First-principles data

According to PBEsol, LiGaCO$_{4}$ in #62 has a V/N of 8.3 Å³ per atom.
At the r2SCAN energies of spin-polarised determinants level, 3C-SiC:NV⁻ with back Sn+Sn+Sn at an applied strain of (0, 0, −2)% shows an E(S=0) − E(S=1) of 0.17 eV.
At the PBE level, BaTh3CN3 in Pm-3m shows a computed band gap of 0.00 eV.
At the r²SCAN level, Os$_{2}$TiSi in #225 shows a ρ of 14.02 g/cm3, a formation energy with respect to competing phases of -73 meV per atom, a cohesive energy (E$_{coh}$) of 7.10 eV atom⁻¹ and a Fermi-level density of states of 0.01 per eV per atom.